Simulation summary

RPBE + defect scattering theory gives off-center Ar on Ti's site in TiSi2 in Fddd (with a the shortest axis and c the longest) (remark: not checked against measurements; a host atom left its site as it relaxed) an isotropic average of the dilute-limit defect resistivity per at.% of 39.8 μΩ cm per at.%.